Computed values

the study of a defect (r²SCAN, along one configuration coordinate) run on K4Cu2Te2S (C2/c), Ni_Cu finished: FWHM of the defect emission band at 300 K = 0.35 eV, total Huang-Rhys (HR) factor of the defect centre = 24.2
the study of a defect (r²SCAN+rVV10, along one configuration coordinate) run on GePBr (Pnma), Se_Br finished: FWHM of the defect emission band at 300 K = 0.30 eV, total Huang-Rhys (HR) factor of the defect centre = 13.3
the study of a defect (r²SCAN+rVV10, along one configuration coordinate) run on Bi2MgS4 (C2/m), Sn_Bi finished: FWHM of the defect emission band at 300 K = 0.41 eV, total Huang-Rhys (HR) factor of the defect centre = 19.4
the study of a defect (r²SCAN, along one configuration coordinate) run on RbAgMgSnO4 (P2_1/c), Pd_Ag finished: FWHM of the defect emission band at 300 K = 0.36 eV, total Huang-Rhys (HR) factor of the defect centre = 4.2